Calculated properties

formula  space group  case  theory  EA [eV]
CsGaTe₂(001)  C2/c  terminated by 2 Te over Cs, from the bulk band edges  HSE06 hybrid DFT  2.34
Ag₂Al₂Te₃Se(201̄)  C2  terminated by Te over Al, from the bulk band edges  r2SCAN+rVV10  3.93
AuScO₂(011̄2)  R3̄m  terminated by O over AuSc, from the bulk band edges  r2SCAN meta-GGA  2.85
TiSnO₃(100)  P2₁/m  terminated by Sn over O, from the bulk band edges  r2SCAN+rVV10  3.08